First-principles data

harmonic transition-state theory on RPBE//rev-vdW-DF2 gives the surface reaction IrCl3(ads) + Si(ads) → IrCl2(ads) + SiCl(ads) on Ir(111) (remark: the barrier may be too low, as DFT didn't follow the whole path; a lower minimum lies just before the saddle) a log10(kf/s⁻¹) at 200 °C, per site at unit coverages of 11.9, a log10(kf/s⁻¹) at 300 °C, per site at unit coverages of 12.0 and a log10(kf/s⁻¹) at 400 °C, per site at unit coverages of 12.0.